{"compound": "Ba2AgBiO6", "space_group": "#225", "method": "r2SCAN+rVV10", "shear modulus μ [GPa]": 41, "elastic modulus (E) [GPa]": 110}